Within hybrid DFT (HSE06), a sheet of Te2As2Se is found to have a CBM depth below vacuum of 4.03 eV.